First-principles data

According to r2SCAN, Pd₄Zn₃Al₂ in C2/m, No. 12 has a number of electrons in occupied 4d states per Pd atom of 9.4, a Pd 4d-band center vs. EF (occupied states) of -3.82 eV, a number of electrons in occupied 3d states per Zn atom of 10, a Zn 3d-band center vs. EF (occupied states) of -7.81 eV, a number of electrons in occupied 3p states per Al atom of 2.6 and an Al 3p-band center vs. EF (occupied states) of -4.15 eV. At the r²SCAN+U level, Ca₂UMoO₆ in R3, No. 146 shows a μ_0M_s of 0.34 T. According to r²SCAN+rVV10, K3SbSe3 in P213 has a B/G of 1.74, a P-wave velocity VP of 2.93 km s⁻¹, a vt of 1.67 km s⁻¹, a mean sound speed of 1.86 km s⁻¹, a Debye temperature (ΘD) of 173 K and a minimum lattice contribution to the thermal conductivity of 0.34 W/m-K. At the r2SCAN level, LaVOTe2 in C2/m shows a number of electrons in occupied 5d states per La atom of 1.5, a La 5d-band center vs. EF (occupied states) of -4.03 eV, a number of electrons in occupied 4f states per La atom of 0.2, a La 4f-band center vs. EF (occupied states) of -2.86 eV, a number of electrons in occupied 3d states per V atom of 3.7 and a V 3d-band center vs. EF (occupied states) of -1.58 eV. According to r2SCAN, Ba2AuZn in P4/mmm has a cell volume per atom of 32.8 Å3/atom. According to r2SCAN, U₃Cu₄Ge₄ in Immm, No. 71 has a largest magnetic moment from the spin density integrated over an atomic sphere of 2.44 μB. At the r2SCAN level, ZrPt2Si2 in P4/nmm shows a total DOS at the Fermi energy calculated with SOC of 0.42 per eV per atom and an atomisation energy per atom including spin-orbit effects of 5.99 eV/atom. According to r2SCAN, Ca5Ag4Sn in P4/mmm has a Ca 3d partial density of states at the Fermi level per eV per Ca atom of 0.64, an Ag 4d partial density of states at the Fermi level per eV per Ag atom of 0.027, a Sn 5s partial density of states at the Fermi level per eV per Sn atom of 0.035 and a Sn 5p partial density of states at the Fermi level per eV per Sn atom of 0.40.